Computed values

bare CoSi2(111), ending in a Si-Co-Si trilayer, surface Co atom (bonded to H and 7 Si; 0.5 Å below the adsorbate-free surface's top heavy atom) beside reacted HI (split into I (on Co and Si) and H (on Co)), coverage 0.91 per nm² / PBEsol ΔSCF on r2SCAN+rVV10 geometries (remark: its lab check passed, but had no case like this; its calibration, in a metal, may not carry over; other products may be lower) / Co 2p3/2 core-level binding energy relative to EF (calibrated against one experimental peak) 778.55 eV
bare Co(0001) slab, surface Co atom (bonded to 9 Co, and to Cl of the adsorbate; 0.1 Å above the adsorbate-free surface's top heavy atom; one of 2 alike) beside intact adsorbed MoO2Cl2, at a coverage of 1.19/nm² / PBEsol ΔSCF on r2SCAN+rVV10 geometries (remark: its lab check passed, but had no case like this; partly dissociated, with a bond stretched by over 18%; its calibration, in a metal, may not carry over; at best metastable, as a reacted form is lower; about the mean of a spin-split line) / Co 2p3/2 core-level binding energy relative to EF (calibrated against one experimental peak) 778.13 eV